First-principles data

| compound | space group | system | theory | calculated minimum direct band gap [eV] |
|---|---|---|---|---|
| SnSeO4 | Pnma, orthorhombic | in the unit cell of SnSO4 | HSE06@PBE | 4.191 |